Simulation summary

compound & symmetry & theory & total magnetic moment per atom [Bohr magnetons per atom] \\
\hline
ScTi$_{2}$As$_{3}$Se$_{6}$ & P-31m & r²SCAN & 0.00 \\